O at the asymmetric 52.2° grain boundary (3 -4 0)/(2 -11 10) (Σ75) in fcc Ir, lowest arrangement found, 1.8 solute atoms per nm² by r2SCAN (remark: the solute changed the boundary's structure) → shortest O-Ir distance 1.91 Å, mean Bader charge of the O solute atoms -0.89 e, mean Voronoi volume of the O solute atoms 13.6 Å³